[DFT (PBEsol)] CsCl-type AlIr, chromium-on-aluminum substitution, 1 out of 16: substitution energy E_sub = 2.02 eV